Computed values

r2SCAN predicts that Sr2HfSnO6 (#14) has a first-order pressure coefficient of the electronic gap of 66.5 meV/GPa, a calculated band-gap deformation potential dE_g/d ln V of -11.1 eV, a calculated logarithmic volume derivative of the minimum direct bandgap of -11.6 eV and a bulk modulus of 167 GPa.
r2SCAN predicts that Ta12WO33 (#5) has a first-order pressure coefficient of the electronic gap of -5.8 meV/GPa, a calculated band-gap deformation potential dE_g/d ln V of 1.10 eV, a calculated logarithmic volume derivative of the minimum direct bandgap of -1.11 eV and a bulk modulus of 190 GPa.